DFT results

Ce2O3 (space group P-3m1, No. 164), -4.5% biaxial strain parallel to (11-20) by DFT-PBEsol (remark: doubtful) => density of states N(E) averaged over approximately EF ± 0.2 eV 1.607 states/eV per atom
SnLi2Ni5 (space group I4/mmm, No. 139) by DFT-r2SCAN => density of states N(E) averaged over approximately EF ± 0.2 eV 0.534 states/eV per atom
Pd4Ag5 (space group Immm), +1.5% biaxial strain in the (100) plane by r2SCAN+D3(BJ)-ATM => density of states N(E) averaged over approximately EF ± 0.2 eV 0.401 states/eV per atom
CoIr2W (space group Ama2, No. 40) by WC => density of states N(E) averaged over approximately EF ± 0.2 eV 0.708 states/eV per atom, spin polarization near EF 0.90 %, largest atomic spin magnetic moment 0.446 Bohr magnetons
Cu4AgRu3 (space group Cm, No. 8) by SOGGA => density of states N(E) averaged over approximately EF ± 0.2 eV 0.789 states/eV per atom
PdBa2O2F2 (space group I4/mmm, No. 139) by DFT-r2SCAN => density of states N(E) averaged over approximately EF ± 0.2 eV 0.479 states/eV per atom
BiIn2Ni3 (space group P6/mmm, No. 191), +2.25% biaxial (0001) strain at constant perpendicular cell length by DFT-PBEsol => density of states N(E) averaged over approximately EF ± 0.2 eV 0.743 states/eV per atom, strain energy per atom 13.82 meV per atom, mean in-plane stress (negative in compression) 5.562 GPa
Nb3Ru (space group Cmcm), +2% biaxial strain in the (001) plane by DFT-r2SCAN => density of states N(E) averaged over approximately EF ± 0.2 eV 0.573 states/eV per atom, strain energy per atom 11.62 meV per atom, mean in-plane stress (negative in compression) 5.607 GPa
Ga3InPNAs2 (space group Pmm2, No. 25) by revTPSS => density of states N(E) averaged over approximately EF ± 0.2 eV 0.049 states/eV per atom
W2NbS3Te2Se (space group Cm, No. 8) by vdW-DF-cx => density of states N(E) averaged over approximately EF ± 0.2 eV 0.376 states/eV per atom
orthorhombic WB, +0.8% uniaxial strain parallel to [010] by AM05 => density of states N(E) averaged over approximately EF ± 0.2 eV 0.406 states/eV per atom, Fermi velocity averaged over the Fermi surface 6.541 10⁵ m/s
CuMg4Se5 (space group Immm, No. 71) by DFT-PBEsol => density of states N(E) averaged over approximately EF ± 0.2 eV 0.344 states/eV per atom
MgRhCo2C (space group P4/mmm), +2.25% biaxial strain in the (001) plane by MN15-L => density of states N(E) averaged over approximately EF ± 0.2 eV 0.639 states/eV per atom, spin polarization near EF -46.78 %, largest atomic spin magnetic moment 1.615 Bohr magnetons
ZrAgSn (space group I4/mmm), on the lattice of ZrAgGe by WC => density of states N(E) averaged over approximately EF ± 0.2 eV 0.289 states/eV per atom
In5Sc3 (space group Cmmm, No. 65) by DFT-r2SCAN => density of states N(E) averaged over approximately EF ± 0.2 eV 0.512 states/eV per atom, shear modulus (VRH average) 38.87 GPa, aggregate Young's modulus Y (VRH) 98.26 GPa, VRH Poisson's ratio 0.264, longitudinal sound velocity vl (polycrystalline) 4.306 km/s, transverse sound velocity vt of the polycrystalline aggregate 2.439 km/s
GaB2NSb2 (space group P3m1, No. 156) by DFT-HSE06 => density of states N(E) averaged over approximately EF ± 0.2 eV 0.059 states/eV per atom, shear modulus (VRH average) 78.94 GPa, aggregate Young's modulus Y (VRH) 191.4 GPa, stiffness matrix element C11 227.7 GPa, stiffness matrix element C12 58.28 GPa, stiffness matrix element C13 38.89 GPa
In3Ag2Co2Sb3 (space group P3m1) by vdW-DF2 => density of states N(E) averaged over approximately EF ± 0.2 eV 0.694 states/eV per atom
CuFeNb3 (space group Fmmm, No. 69), -2.25% biaxial (001) strain at constant perpendicular cell length by DFT-PBEsol => density of states N(E) averaged over approximately EF ± 0.2 eV 1.069 states/eV per atom, strain energy per atom 18.20 meV per atom, mean in-plane stress (negative in compression) -8.833 GPa
Ag3NiO6 (space group Cmmm, No. 65), constrained to the NiCu3O6 lattice by AM05 => density of states N(E) averaged over approximately EF ± 0.2 eV 0.672 states/eV per atom
Ni3CoFe6 (space group P4mm, No. 99) by SOGGA => density of states N(E) averaged over approximately EF ± 0.2 eV 0.913 states/eV per atom, spin polarization near EF -26.81 %, largest atomic spin magnetic moment 2.537 Bohr magnetons
Al5CoNbTi3 (space group P4mm, No. 99), -2% uniaxial strain parallel to [001] by DFT-PBEsol => density of states N(E) averaged over approximately EF ± 0.2 eV 0.759 states/eV per atom, strain energy per atom 3.103 meV per atom, σ_uniaxial (tensile > 0) -2.915 GPa
Ga3P2As (space group Immm, No. 71) by mBEEF => density of states N(E) averaged over approximately EF ± 0.2 eV 0.496 states/eV per atom
SnY4Mg3 (space group R-3m, No. 166) by DFT-PBEsol => density of states N(E) averaged over approximately EF ± 0.2 eV 0.772 states/eV per atom
PtRhV2 (space group Cmmm, No. 65) by DFT-PBEsol => density of states N(E) averaged over approximately EF ± 0.2 eV 0.905 states/eV per atom, Fermi velocity averaged over the Fermi surface 4.051 10⁵ m/s, shear modulus (VRH average) 134.1 GPa, aggregate Young's modulus Y (VRH) 343.7 GPa, VRH Poisson's ratio 0.282, longitudinal sound velocity vl (polycrystalline) 6.003 km/s